| formula | system | theory | remark | result |
|---|---|---|---|---|
| the aqueous equilibrium [WCl5(H2O)] + Cl⁻ ⇌ [WCl6]⁻ + H2O | - | ωB97M-V/C-PCM//B3LYP-D4 with no outer waters | the same calculation in ωB97M-V/SMD missed its lab check; a structure keeps a stray imaginary mode | log10 of the stability constant at 25 °C 8.2 |
| reaction [NiCl3(H2O)3]⁻ + Cl⁻ ⇌ [NiCl4(H2O)2]²⁻ + H2O in aqueous solution | - | ωB97M-V/SMD//B3LYP-D4 with no outer waters | this method missed its lab check; the method's mean absolute error on like measurements is 8.1 log units; a species may have a lower form | log10 of the stability constant at 25 °C -0.9; ΔrG° at 25 °C 5.0 kJ mol⁻¹ |
| the aqueous equilibrium [Ru(H2O)6]²⁺ + C6H5N3 ⇌ [Ru(C6H5N3)(H2O)5]²⁺ + H2O | ligand, in any protonation state: benzotriazole | ωB97M-V/SMD//B3LYP-D4 with no outer waters | this method missed its lab check; the method's mean absolute error on like measurements is 8.1 log units | log10 of the stability constant at 25 °C 6.7; ΔrG° at 25 °C -38.3 kJ mol⁻¹ |
| ligand substitution [Ni(H2O)6]²⁺ + CHO2⁻ ⇄ [Ni(CHO2)(H2O)5]⁺ + H2O in aqueous medium | ligand, in any protonation state: formate | LC-ωPBE-D3(BJ)/SMD//B3LYP-D4 with no outer waters | the same calculation in ωB97M-V/SMD missed its lab check; the method's mean absolute error on like measurements is 8.8 log units | log10 of the stability constant at 25 °C 7.1 |